Calculated properties

* YScInAl (#216): DFT (r2SCAN) E_form -0.46 eV/atom